When NbMnGe (10-10) (P-62m) (top layer a half layer of Mn, then NbMnGe) is calculated with r2SCAN, the electron work function is 4.08 eV.
When a statistically disordered mixed crystal of ZrO0.152Se1.848 (P-3m1) is calculated with HSE06, the calculated E_gap with SO coupling is 1.03 eV, the calculated minimum direct band gap over the sampled k-points is 2.11 eV, the calculated bandgap bowing coefficient b is 3.11 eV and the SOC-corrected bandgap bowing parameter is 3.26 eV.